Calculated properties

When GaZnLa$_2$ (P4/mmm, #123) is calculated with HSE06 (remark: doubtful: it includes the strain energy of another functional's geometry), the formation energy is -0.49 eV/atom.